[SevenNet-0 (machine-learned potential)] ordered Sc₀.₄Ga₀.₄In₀.₂N in Immm (remark: doubtful: the cell and its end members may not have kept one structure): ΔH_mix relative to Sc₄InN₅ (Immm) and Ga₄InN₅ (Immm) = 26.62 meV/atom
[HSEsol] Ag₂CaSi₂ in I4/mmm: volume = 18.6 Å³/atom
[PBEsol+U] Fe₂Gd in F4̄3m: density of states N(E) averaged over approximately EF ± 0.2 eV = 1.079 states/eV per atom, spin polarisation of the electronic states near the Fermi level = -12.73 %, largest atomic spin magnetic moment = 7.109 μB
[r2SCAN] YC₆ in R3̄m: density ρ = 3.732 g/cm³, mean nearest-neighbor separation = 1.613 angstrom, a-axis length = 4.329 angstrom, unit-cell edge length c = 13.24 angstrom, average distance from the Y site to its 12 nearest neighbors = 2.637 angstrom
[PBEsol] GaCuHf₄ in I422, at the lattice parameters of Ta₄CuGa (remark: without LO-TO splitting): highest-frequency Γ mode without LO–TO splitting = 283 1/cm
[LDA] ordered ZnS₀.₇₅Se₀.₂₅ in P4̄m2, at a pressure of 16 GPa: volume = 16.9 Å³/atom
[r2SCAN] W₂BiAuO₈ in I4̄: calculated minimum direct band gap = 2.091 eV
[PBEsol] In4NAs3 in Amm2, -0.75% biaxial strain in the (001) plane: volume = 24.4 Å³/atom